compound, case, theory, remark, lowest-energy charge state throughout the monolayer WS2 gap [e]
near-interfacial H_i defect in the a-HfO2/single-layer WS2 heterostructure, "site in a-HfO2 at 6.0 Å from interface no. 1, bound to 1 O in the +1 state and to 2 Hf in the -1 state", HSE06+D3(BJ), one site in one model; shallow levels aren't counted; its depth differs with its charge, 1